According to PBEsol, the band of the symmetric C-H stretch of CH3 bonded to N (4 modes per cell) at the reacting site after the step O-Mo(NMe2)3* → O-MoH(NMe2)2* + MeN=CH2 (earlier: Mo(NMe2)4 binds at O-H and loses NMe2 as HNMe2) on α-cristobalite SiO2(101) with 4.9 single silanols per nm² (1.6 nm² cell) (remark: the product may have lower forms) has a bond length averaged over the stretching bonds of 1.108 Å.